At the PBEsol level, Ta12AlSi5C6 in P-62m, #189 shows a cell volume per atom of 13.6 A^3/atom. At the HSE06 level, InLaGe2O7 in C2/m shows an onset of the high-absorption region (α ≥ 10/μm) of 5.730 eV, an optical reflectivity at a wavelength of 589 nm of 9.279 %, an index of refraction n for 589 nm light of 1.876, a 589 nm extinction coefficient of 0.000, an index of refraction n for 193 nm light of 2.242 and a 193 nm extinction coefficient of 0.273. According to r2SCAN, TiNi5Cu2 in I4/mmm, #139 (ε_biax = -0.8% in the (001) plane) has a lattice parameter a of 3.568 Å, a unit-cell parameter c of 13.95 Å, a D_calc of 8.760 g/cm3, an avg. NN distance rNN of 2.486 Å, a shortest Ti–neighbor distance in the first coordination shell of 2.504 Å and a maximum distance from Ti to its first-shell neighbors of 2.523 Å. According to MACE-MPA-0+D3(BJ) (machine-learned potential), ordered Al0.25Ga0.75Te0.25Se0.25S0.5 in P1, #1 (P1 ordered phase, 50% dissimilar pairs) has a cell volume per atom of 24.2 A^3/atom.